Calculated properties

crystal	case	theory	remark	slope of migration energy vs. tensile biaxial strain in the (001) plane [meV/%]	(∂Em/∂ε)_min over orientations, uniaxial stress along [100], tension positive [meV/%]	largest (most positive) strain coefficient of the migration energy among orientations, under uniaxial tension along [100] [meV/%]
zircon-type HfSiO4	interstitial Ta diffusion, path: the lowest for long-range travel along one line, charge +2	hybrid DFT (HSE06)	a rival form or path lies close; the supercell may bias an open shell's anisotropy; not checked against measurements	-135	-65	-64